Simulation summary

1. Li10Rh2H7 (P-3m1): DFT-r2SCAN (remark: the magnetic order is undecided) maximum magnetic moment on an individual atom 0.23 μB, μ_0M 0.00 T, spin polarization ratio at the Fermi energy (absolute value) 0.00 %, E(lowest non-FM order) − E(FM) -1 meV per magnetic atom
2. tetragonal RhV (I41/amd, No. 141): DFT-r2SCAN (remark: the magnetic order is undecided) maximum magnetic moment on an individual atom 0.71 μB, μ_0M 0.00 T, spin polarization ratio at the Fermi energy (absolute value) 0.00 %, E(lowest non-FM order) − E(FM) -4 meV per magnetic atom
3. triclinic As2O6V (P1, No. 1): r2SCAN+U maximum magnetic moment on an individual atom 1.48 μB, μ_0M 0.21 T
4. tetragonal Ag6BaV (P4/nmm, No. 129): DFT-r2SCAN maximum magnetic moment on an individual atom 2.62 μB, μ_0M 0.00 T, spin polarization ratio at the Fermi energy (absolute value) 0.00 %, E(lowest non-FM order) − E(FM) -75 meV per magnetic atom
5. monoclinic C3Cr5Mg2 (Pm, No. 6): DFT-r2SCAN maximum magnetic moment on an individual atom 2.26 μB, μ_0M 0.01 T, spin polarization ratio at the Fermi energy (absolute value) 8 %
6. monoclinic CoFe2RuSc2 (C2/m, No. 12): DFT-r2SCAN maximum magnetic moment on an individual atom 2.79 μB, μ_0M 0.81 T, spin polarization ratio at the Fermi energy (absolute value) 22 %, E(lowest non-FM order) − E(FM) 108 meV per magnetic atom
7. trigonal MoNi2S5 (P3m1, No. 156): r2SCAN+rVV10 (remark: the magnetic order is undecided) maximum magnetic moment on an individual atom 0.24 μB, μ_0M 0.02 T, spin polarization ratio at the Fermi energy (absolute value) 6 %, E(lowest non-FM order) − E(FM) -3 meV per magnetic atom
8. cubic Ag3B7ClO13 (F-43c, No. 219): DFT-r2SCAN maximum magnetic moment on an individual atom 0.50 μB, μ_0M 0.00 T, E(lowest non-FM order) − E(FM) -29 meV per magnetic atom
9. triclinic FMoS4V (P-1, No. 2): r2SCAN+rVV10 maximum magnetic moment on an individual atom 0.90 μB, μ_0M 0.00 T, spin polarization ratio at the Fermi energy (absolute value) 0.00 %, E(lowest non-FM order) − E(FM) -75 meV per magnetic atom
10. orthorhombic AsCr2P (Pmmn, No. 59): DFT-r2SCAN maximum magnetic moment on an individual atom 2.66 μB, spin polarization ratio at the Fermi energy (absolute value) 0.00 %
11. CuPt2ScO6 (P42/nnm): DFT-r2SCAN maximum magnetic moment on an individual atom 0.57 μB, μ_0M 0.00 T, spin polarization ratio at the Fermi energy (absolute value) 0.00 %, E(lowest non-FM order) − E(FM) -63 meV per magnetic atom
12. FeN2 (Pa-3): DFT-r2SCAN maximum magnetic moment on an individual atom 1.87 μB, μ_0M 0.87 T, spin polarization ratio at the Fermi energy (absolute value) 44 %, E(lowest non-FM order) − E(FM) 7 meV per magnetic atom
13. ReSiO4 (C2/m): DFT-HSE06 maximum magnetic moment on an individual atom 0.91 μB, μ_0M 0.00 T
14. rhombohedral HfMgZn2 (R3m, No. 160): DFT-r2SCAN (remark: the magnetic order is undecided) maximum magnetic moment on an individual atom 0.64 μB, μ_0M 0.13 T, spin polarization ratio at the Fermi energy (absolute value) 4 %, E(lowest non-FM order) − E(FM) 1 meV per magnetic atom
15. L12 Ni3Pt: DFT-r2SCAN maximum magnetic moment on an individual atom 0.90 μB, μ_0M 0.70 T, spin polarization ratio at the Fermi energy (absolute value) 76 %, E(lowest non-FM order) − E(FM) 82 meV per magnetic atom; vs experiment: saturation moment per atom 0.38 μB (Cu3Au type (L1_2), ordered, annealed, ordered; extrapolated to 0 K)
16. hexagonal CrGe3 (P6/mmm, No. 191): DFT-r2SCAN maximum magnetic moment on an individual atom 3.04 μB, μ_0M 0.00 T, spin polarization ratio at the Fermi energy (absolute value) 0.00 %, E(lowest non-FM order) − E(FM) -225 meV per magnetic atom
17. orthorhombic N6TaTi2V (P2221, No. 17): DFT-r2SCAN maximum magnetic moment on an individual atom 1.27 μB, μ_0M 0.00 T, spin polarization ratio at the Fermi energy (absolute value) 0.00 %, E(lowest non-FM order) − E(FM) -65 meV per magnetic atom
18. monoclinic CaLaNbO6Ti (Cc, No. 9): DFT-r2SCAN maximum magnetic moment on an individual atom 0.45 μB, μ_0M 0.00 T, spin polarization ratio at the Fermi energy (absolute value) 0.00 %, E(lowest non-FM order) − E(FM) -6 meV per magnetic atom
19. orthorhombic Co4Mo3Si5 (Pmm2, No. 25): DFT-r2SCAN maximum magnetic moment on an individual atom 0.93 μB, μ_0M 0.00 T, spin polarization ratio at the Fermi energy (absolute value) 0.00 %, E(lowest non-FM order) − E(FM) -16 meV per magnetic atom
20. ZnNiGeO4 (Imma): r2SCAN+U maximum magnetic moment on an individual atom 1.68 μB, μ_0M 0.00 T, E(lowest non-FM order) − E(FM) -5.8 meV per magnetic atom
21. orthorhombic CoMn2Y (Pnma, No. 62): DFT-r2SCAN maximum magnetic moment on an individual atom 3.75 μB, μ_0M 0.00 T, spin polarization ratio at the Fermi energy (absolute value) 0.00 %, E(lowest non-FM order) − E(FM) -7 meV per magnetic atom
22. orthorhombic CoMn2S3 (Immm, No. 71): r2SCAN+rVV10 maximum magnetic moment on an individual atom 4.23 μB, μ_0M 0.00 T, E(lowest non-FM order) − E(FM) -97 meV per magnetic atom
23. monoclinic AgCrF7 (P21/c, No. 14): r2SCAN+U+rVV10 (remark: the magnetic order is undecided) maximum magnetic moment on an individual atom 0.92 μB, μ_0M 0.00 T, E(lowest non-FM order) − E(FM) -23 meV per magnetic atom
24. trigonal Co2GeSn2 (P-3m1, No. 164): DFT-r2SCAN (remark: the magnetic order is undecided) maximum magnetic moment on an individual atom 0.17 μB, μ_0M 0.00 T, spin polarization ratio at the Fermi energy (absolute value) 0.00 %, E(lowest non-FM order) − E(FM) 0.0 meV per magnetic atom
25. rhombohedral CrFe2LuO6 (R3, No. 146): r2SCAN+U maximum magnetic moment on an individual atom 3.92 μB, μ_0M 0.32 T, E(lowest non-FM order) − E(FM) -158 meV per magnetic atom
26. rhombohedral Al5Fe3LiPd (R3m, No. 160): DFT-PBEsol (remark: the magnetic order is undecided) maximum magnetic moment on an individual atom 1.10 μB, μ_0M 0.20 T, spin polarization ratio at the Fermi energy (absolute value) 61 %, E(lowest non-FM order) − E(FM) 3 meV per magnetic atom
27. triclinic CrF8Ti (P-1, No. 2): r2SCAN+U+rVV10 (remark: the magnetic order is undecided) maximum magnetic moment on an individual atom 1.55 μB, μ_0M 0.18 T, E(lowest non-FM order) − E(FM) 0.0 meV per magnetic atom
28. orthorhombic AcGa3Zr5 (Pbcm, No. 57): DFT-r2SCAN (remark: the magnetic order is undecided) maximum magnetic moment on an individual atom 0.17 μB, μ_0M 0.01 T, spin polarization ratio at the Fermi energy (absolute value) 5 %, E(lowest non-FM order) − E(FM) 3 meV per magnetic atom
29. orthorhombic MnNb3 (Cmmm, No. 65): DFT-r2SCAN (remark: the magnetic order is undecided) maximum magnetic moment on an individual atom 3.29 μB, μ_0M 0.03 T, spin polarization ratio at the Fermi energy (absolute value) 2 %, E(lowest non-FM order) − E(FM) -23 meV per magnetic atom
30. orthorhombic Fe4O5 (Cmcm, No. 63): r2SCAN+U maximum magnetic moment on an individual atom 3.89 μB, μ_0M 0.00 T, E(lowest non-FM order) − E(FM) -93 meV per magnetic atom
31. triclinic In2NiO5 (P-1, No. 2): r2SCAN+U (remark: the magnetic order is undecided) maximum magnetic moment on an individual atom 0.78 μB, μ_0M 0.00 T, spin polarization ratio at the Fermi energy (absolute value) 97 %, E(lowest non-FM order) − E(FM) 1 meV per magnetic atom
32. NaBa4YIr2O12 (R-3m): DFT-r2SCAN (remark: the magnetic order is undecided) maximum magnetic moment on an individual atom 1.12 μB, μ_0M 0.00 T